isolated Fe adatom on single-layer WS$_2$ / PBEsol (remark: the same calculation in r2SCAN+rVV10 missed its lab check on metal adatoms) / atomic adsorption energy with respect to the isolated atom (negative means binding) -2.569 eV
Cr adatom on W(110) / PBEsol (remark: the same calculation in r2SCAN+rVV10 missed its lab check on metal adatoms; functionals disagree on its spin) / atomic adsorption energy with respect to the isolated atom (negative means binding) -3.758 eV